Task: estimate the AMSET without the carriers' screening of phonons (r2SCAN's bands fitted to HSE06's, with spin-orbit coupling) result for Tl2SrPbSi2Te6 (P-31c) (temperature: 600, bands: hse06, carriers: electrons, doping: 19).
Answer: AMSET-calculated electron mobility μe at 600 K 30 cm²/(V s), AMSET electron mobility along the second-best axis at 600 K 29 cm²/(V s), ratio of POP to total scattering rate for electrons in the pristine crystal at T = 600 K 99 %, polar optical phonon scattering rate of electrons in the pure crystal at 600 K 177.1 per ps, μe (n = 10¹⁹ cm⁻³, 600 K, AMSET) 28 cm²/(V s) and electrical conductivity σ calculated with AMSET for 10¹⁹ cm⁻³ electron doping at 600 K 45 S/cm

Task: estimate the AMSET without the carriers' screening of phonons (r2SCAN's bands fitted to HSE06's, with spin-orbit coupling) result for CuAu₂TaTe₄ (P3₁).
Answer: AMSET-calculated electron mobility μe at 600 K 5 cm²/(V s), peak n-type thermoelectric power factor S²σ at 600 K from AMSET 5.6 μW/(cm K²), n-type Seebeck coefficient S (10¹⁹ cm⁻³, 600 K, AMSET) -506 uV/K, peak n-type ZT at 600 K with an assumed lattice thermal conductivity 0.30, AMSET electron mobility along the second-best axis at 600 K 4 cm²/(V s) and polar optical phonon scattering rate of electrons in the pure crystal at 600 K 64.9 per ps

Q: What does AMSET without the carriers' screening of phonons (r2SCAN's bands fitted to HSE06's, with spin-orbit coupling) give for tetragonal thallium indium ditelluride (I4/mcm) (temperature: 600, bands: hse06, carriers: electrons, doping: 19)?
A: The AMSET-calculated electron mobility μe at 600 K is 27 cm²/(V s), the AMSET electron mobility along the second-best axis at 600 K is 24 cm²/(V s), the ratio of POP to total scattering rate for electrons in the pristine crystal at T = 600 K is 98 %, the polar optical phonon scattering rate of electrons in the pure crystal at 600 K is 185.2 per ps, the μe (n = 10¹⁹ cm⁻³, 600 K, AMSET) is 26 cm²/(V s) and the electrical conductivity σ calculated with AMSET for 10¹⁹ cm⁻³ electron doping at 600 K is 42 S/cm.

Q: What does AMSET without the carriers' screening of phonons (r2SCAN's bands fitted to HSE06's, with spin-orbit coupling) give for Rb₂PtSe₂ (Immm) (temperature: 600, bands: hse06, carriers: electrons, doping: 19)?
A: The AMSET-calculated electron mobility μe at 600 K is 7 cm²/(V s), the AMSET electron mobility along the second-best axis at 600 K is 7 cm²/(V s), the ratio of POP to total scattering rate for electrons in the pristine crystal at T = 600 K is 97 %, the polar optical phonon scattering rate of electrons in the pure crystal at 600 K is 371.8 per ps, the μe (n = 10¹⁹ cm⁻³, 600 K, AMSET) is 6 cm²/(V s) and the electrical conductivity σ calculated with AMSET for 10¹⁹ cm⁻³ electron doping at 600 K is 10 S/cm.